First-principles data

We ran HSE03 on the (110) facet of La2AsTe in P4/mmm, tetragonal (12.5 Å film) and found that its work function is 2.83 eV.
When a neutral As vacancy in MgAu5As in P4/mmm (28-atom cell) is calculated with PBEsol (remark: doubtful), the density of states within about 0.4 eV of the Fermi level is 0.328 states/eV per atom.
When a neutral Sn-on-Au antisite in AuCu4Sn3 in Pmm2 (32-atom cell) is calculated with r²SCAN, the mean outward shift of the defect site's first shell of neighbours is 0.014 Å and the largest shift of a host atom is 0.086 Å.
When the neutral point defect V_Ir in Zn3IrSc4 in P4/mmm, tetragonal (32-atom cell, from the pure elements) is calculated with vdW-DF-C09 (remark: doubtful: it includes the strain energy of another functional's geometry), the formation energy is 3.09 eV.
We ran HSE06 on the point defect Pb_Al in AlCuY in P31m, trigonal (1 in 9) and found that its substitution energy is 0.18 eV.
When the (10-10) facet of Co3U2Si in P63/mmc, hexagonal (13.1 Å film) is calculated with PBEsol, the mean distance to the nearest neighbour is 2.456 Å, the distance between the film's outermost nuclei is 11.63 Å and the shortest distance between two atoms is 2.296 Å.
We ran PBEsol on the point defect Re_Cu in chalcopyrite AlCuTe2 (1 in 10) and found that its net spin moment of the cell is 2 μB and its largest spin moment on one atom is 0.898 μB.
When Cd4P7Te in P1, triclinic (middle pair) is calculated with r²SCAN+rVV10, the interaction energy of the pair (negative for attraction) is -0.895 eV.